DFT results

compound & space group & case & method & remark & result \\
\hline
NiPd$_{2}$Co & Cmmm, no. 65 & - & PBEsol & - & lattice parameter a 5.307 Å; unit cell dimension b 7.212 Å; lattice constant c 2.647 Å \\
Ga$_{5}$BAs$_{6}$ & P1, no. 1 & Sb$_{\mathrm{As}}$ center (site 5 of 6), 1-in-24 replacement & HSE06 & - & calculated largest gap near E$_{F}$ 1.052 eV; calculated ε(lowest unoccupied) − ε(highest occupied) 1.052 eV \\
Y$_{2}$CF$_{2}$ & - & (11$\bar{2}$0) surface slab, ~7 Å thick, indexed on the ordered crystal's axes & optB88-vdW & - & valence band maximum below the vacuum level 3.32 eV \\
SnCdAg$_{2}$Te$_{4}$ & I$\bar{4}$2m, no. 121 & Sb$_{\mathrm{Te}}$ center, 1-in-16 replacement & PBEsol & - & substitution energy 0.79 eV \\
RuNb$_{4}$ & C2/m, no. 12 & (100) face, d$_{slab}$ = 12.9 Å & r²SCAN & - & work function Φ 3.46 eV \\
Ga$_{3}$ZnIr$_{4}$Ca$_{2}$ & P$\bar{4}$m2, no. 115 & Ga$_{\mathrm{Ir}}$[0] center (site 3 of 3), simulation box of 30 atoms & PBEsol & - & density of states N(E) averaged over approximately E$_{F}$ ± 0.4 eV 0.450 states/eV per atom \\
Fe3B2 & P4/mbm & (101) surface, 7.5 Å film & LDA & doubtful: it includes the strain energy of another functional's geometry & surface energy γ 3.59 J/m^2 \\
NiMo$_{4}$W & P$\bar{1}$, no. 2 & - & PBEsol & - & mean atomic volume 14.7 Å³ per atom \\
Nb$_{2}$HfSnS$_{8}$ & P2/m, no. 10 & V$_{\mathrm{S}}$[0] center (next to 1 Hf and 2 Nb), vs. pure elements, 24 atoms/cell & HSE06+D3(BJ) & doubtful: it includes the strain energy of another functional's geometry & E$_{f}$ 2.75 eV \\
Fe5Pt4Ni7 & Pmmm & Al substituting for Fe (site 2 of 3), 20% Al & r²SCAN & - & density of states N(E) averaged over approximately E$_{F}$ ± 0.4 eV 0.579 states/eV per atom; spin polarization ratio near the Fermi energy -58.17 %; net magnetic moment of the simulation cell (spin only) 19.26 μ_B; maximum local spin moment 3.377 μ_B \\
Tl$_{2}$GeF$_{6}$ (thallium hexafluorogermanate) & Fm$\bar{3}$m, no. 225 & - & PET-MAD-S 1.6 (machine-learned potential) & - & bulk modulus B 22 GPa \\
Zr2N2O & C2/m & (010) surface, 8.5 Å film & r²SCAN & - & valence band maximum below the vacuum level 4.70 eV \\
SnGa$_{2}$I$_{6}$ & R3, no. 146 & 2D sheet, 4L & HISS & - & conduction band minimum below the vacuum level 3.41 eV \\
In$_{7}$PAs$_{4}$Sb$_{2}$ & R3m, no. 160 & In$_{\mathrm{As}}$[0] center (site 4 of 4), vs. pure elements, 42 atoms/cell & MACE-MPA-0 (machine-learned potential) & - & E$_{f}$ 1.34 eV \\
HgNa$_{2}$F$_{4}$ & C2/m, no. 12 & (010) face, d$_{slab}$ = 6.8 Å & HSE06 & - & calculated energy band gap 4.31 eV \\
ScPt6In & P4/mmm & Al substituting for In, 1 in 4 & MS-PBEl & doubtful: it includes the strain energy of another functional's geometry & substitution energy -1.46 eV \\